DFT results

| Compound | Space group | System | Theory | N(E) within ~0.2 eV of EF [states/eV per atom] |
|---|---|---|---|---|
| Ga8Pb | I4/mmm | on the lattice of Al8Pb | GGA-PBEsol | 0.394 |
| Ti2CuAl2 intermetallic | No. 107 | -2% biaxial strain in the (001) plane | vdW-DF3-opt1 | 0.681 |